Simulation summary

1. RbAl(SeO4)2 (P-3m1): HSE calculated electronic band gap 5.23 eV
2. EuGa2Se2S2 (Cccm): HSE calculated electronic band gap 2.13 eV
3. NbNi2S3 (P21/m): r2SCAN+rVV10 modulus of rigidity (G) 26.7 GPa, Young's modulus of elasticity 67.9 GPa, ν 0.27, mass per unit volume 4.98 g/cm3, bulk modulus B 36.2 GPa, Ranganathan–Ostoja-Starzewski anisotropy index 5.5
4. UCu5 (F-43m): r²SCAN mean Bader charge on uranium atoms 1.39 e, mean Bader charge on copper atoms -0.28 e
5. Rb2LiTaSe4 (Fddd): r2SCAN+rVV10 volume per atom 31.6 Å3/atom
6. Zr2CuGa2 (P4/mbm): r²SCAN volume per atom 17.6 Å3/atom
7. LaRh2Si2 (P4/nmm): r²SCAN shortest Rh–Si distance 2.44 Å, shortest La–Rh distance 3.20 Å
8. orthorhombic CoSb2: r²SCAN unscreened intraband plasma energy 3.09 eV, smallest eigenvalue of the unscreened plasma frequency tensor 2.08 eV, first (lowest) plasmon energy 17.75 eV, solar absorptance of an opaque sample 49 %, visible light transmittance of a 10 nm film 14 %, spectral width of the indefinite-permittivity range 0.32 eV
9. Zn5Ga7 (C2/m): r²SCAN imaginary part of the interband dielectric function at 3 eV 9.4, imaginary part of the interband dielectric function at 5 eV 2.4
10. ZrFeAs (I4/mmm): r²SCAN average interband ε₂ between 800 and 2500 nm 29
11. NaPuO(PO4) (C2/c): r²SCAN volume magnetization μ_0M 0.40 T
12. IrAuIn4 (P4/mmm): r²SCAN spectral position of the reflectivity minimum 500 nm, reflectivity at the dip 40 %
13. KCuPO4 (P21): r2SCAN+U mean Bader atomic volume of potassium 19.9 Å³, mean Bader atomic volume of copper 11.6 Å³, mean Bader atomic volume of phosphorus 2.8 Å³, mean Bader atomic volume of oxygen 16.0 Å³
14. BaSrIn2Sn2 (P63/mmc): r²SCAN (remark: metallic, and in good metals electrons carry most of the heat) bulk modulus divided by modulus of rigidity 1.58, speed of longitudinal sound waves 3.37 km s⁻¹, shear wave velocity 1.97 km s⁻¹, v_m 2.19 km s⁻¹, Debye temperature 202 K, κ_min 0.39 W/(m K)
15. Hf2AuGa3 (Cm): r²SCAN 4p orbital population per Ga atom (occupied states) 2.4, occupied Ga 4p band centre relative to E_F -3.77 eV
16. BaPa4O10 (I4/mmm): r²SCAN mean Bader charge on barium atoms 1.54 e, mean Bader charge on protactinium atoms 2.85 e, mean Bader charge on oxygen atoms -1.29 e
17. BaSrZnSe3 (Pnma): r2SCAN+rVV10 shortest Zn–Se distance 2.43 Å, shortest Sr–Se distance 3.16 Å, shortest Ba–Se distance 3.20 Å
18. RbK2BiBr6 (R3): r2SCAN+rVV10 ab-plane effective electron mass 3.1 m_e, m_e* along c 1.8 m_e
19. Ba4SrSn5O15 (P4/mmm): HSE calculated SOC-corrected band gap 2.56 eV
20. CsNa2YCl6 (R3): r2SCAN+rVV10 energy separation between the two highest valence bands 0.00 eV
21. Rb3Na2TlBi2 (P3m1): HSE calculated smallest valence-to-conduction band separation at the same k-point 1.06 eV, calculated SOC-corrected band gap 0.39 eV, calculated minimum direct band gap with spin-orbit coupling 0.47 eV
22. Na4PbSi2Te6 (C2): r2SCAN+rVV10 DOS effective mass m_d* of the conduction band 0.77 m_e, effective density of states at the conduction band edge at 300 K 1.7e+19 per cm³, spacing of the two lowest CBs 0.39 eV, m_h* 1.1 m_e, effective hole mass for density of states calculations 3.0 m_e, 300 K effective density of valence-band states N_V 1.3e+20 per cm³
23. Rb2PtNp3O12 (R-3m): r2SCAN+U volume per atom 17.4 Å3/atom
24. Li2LaPuO2Se2 (P4mm): r²SCAN DOS effective mass m_d* of the conduction band 5.7 m_e, effective density of states at the conduction band edge at 300 K 3.4e+20 per cm³, energy separation to the next conduction band of the same spin 0.25 eV, opposite-spin CB edge relative to the overall CB minimum 1.08 eV, m_h* 14 m_e, effective hole mass for density of states calculations 9.9 m_e